DFT-r2SCAN gives SrRhCuSi2 (I-4m2) a mean atoms-in-molecules (AIM) charge on Sr of 1.37 e, a mean atoms-in-molecules (AIM) charge on Rh of -1.04 e, a mean atoms-in-molecules (AIM) charge on Cu of -0.20 e and a mean atoms-in-molecules (AIM) charge on Si of -0.06 e.
DFT-r2SCAN predicts that ScAu6Zn8 (R-3) has a resistivity–mean free path product along the worst axis of 20.8 ×10⁻¹⁶ Ω m².